Computed values

DFT-PBEsol gives MoZrNb₂O₈ (Pmm2) (+3% uniaxial strain along [010]) a uniaxial stress, positive in tension of 7.625 GPa. DFT-PBEsol predicts that TaLuS₄ (P4̄m2) has a formation energy of -1.2 eV per atom. DFT-PBEsol predicts that WTiNb₂S₈ (Cm) has a mean distance from the W site to its 6 nearest neighbours of 2.400 Å. rev-vdW-DF2 predicts that SnTiTe4 (P-3m1) has a volume of 30 Å³ per atom. SevenNet-l3i5 (machine-learned potential) predicts that TiZrSi₂ (Pmc2₁) (+1.2% biaxial strain in the (001) plane) has a volume of 17 Å³ per atom. DFT-PBE predicts that Ni₂B (dinickel boride) (I4/mcm) (+2% biaxial strain in the (110) plane, other dimensions held) has a calculated band gap of 0.0 eV. Experiment gives unstrained Ni2B (I4/mcm) a band gap of 0 eV (metallic, no gap). DFT-PBE gives La3YO6 (P3m1) (-2% uniaxial strain along [1-100]) (remark: doubtful) an electron effective mass of 1.59 electron masses. DFT (LDA) gives Co₄V₃TiSi₄ (Pm) (+1.6% uniaxial strain along [100]) a density of states within about 0.4 eV of the Fermi level of 0.756 states/eV per atom. DFT-PBE gives In₅P₃As₂ (Cm) (-0.5% uniaxial strain along [001]) an energy relative to the unstrained cell of 0.192 meV/atom and a uniaxial stress, positive in tension of -0.447 GPa. DFT-r2SCAN gives CuInCo₂ (Cm) a magnetic moment of 0.8 μB per atom. MACE-MPA-0 (machine-learned potential) predicts that LuYLa₂O₆ (Pm) has a bulk modulus of 86 GPa. DFT-r2SCAN predicts that Zr₂Hf₃O₁₀ (I4/mmm) (+3% biaxial strain in the (001) plane) has a volume of 11 Å³ per atom. GFN1-xTB (tight binding) predicts that a sheet of BN (+2% biaxial strain in its plane) (remark: without LO-TO splitting) has a highest zone-center phonon of 1139 cm⁻¹. DFT (LDA) gives NbP (I41md) a volume of 15 Å³ per atom. SCAN gives Al₂GaInP₄ (Cm) (-1.5% biaxial strain in the (001) plane) a calculated band gap of 1.6 eV. DFT-PBE gives Al₅Ti₃ (Pmmm) (+2% biaxial strain in the (010) plane) a density of states within about 0.2 eV of the Fermi level of 0.627 states/eV per atom. MACE-MPA-0 (machine-learned potential) predicts that SnCdCs₂Br₅Cl (Amm2) has a volume of 37 Å³ per atom. PBE+U predicts that In₉Ni₃Gd₂ (Cmcm) has a formation energy of -0.2 eV per atom. DFT-PBEsol predicts that ZrFe₂BaO₆ (R3) has a formation energy of -2.2 eV per atom. r2SCAN+D3(BJ) predicts that SnPt2S3Se3 (P3m1) (+0.75% uniaxial strain along [11-20]) has a lattice constant a of 3.667 Å, a lattice constant c of 16.38 Å, a density of 7.297 g/cm³, a mean distance to the nearest neighbour of 2.508 Å, a shortest distance from Sn to its first shell of neighbours of 2.665 Å and a longest distance from Sn to its first shell of neighbours of 2.675 Å. SevenNet-l3i5+D3(BJ) (machine-learned potential) gives CuCeGeH (P3̄m1) a formation energy of -0.6 eV per atom. MACE-MPA-0 (machine-learned potential) gives HgZnSTe (R3m) (on the lattice of CdHgSTe) a lowest optical phonon at the zone centre (negative if imaginary) of 24.83 cm⁻¹. DFT (LDA) gives NiFe₇ (C2/m) (+2% biaxial strain in the (001) plane) a longest distance from Ni to its first shell of neighbours of 2.443 Å and a strain normal to the (001) plane of -1.150 %. DFT (LDA) gives AlGa₅P₅As (Cm) (-0.5% biaxial strain in the (001) plane) a hole mass (harmonic mean over directions) of 0.227 m_e, an energy relative to the unstrained cell of 0.569 meV/atom and a mean in-plane stress, positive in tension of -0.811 GPa.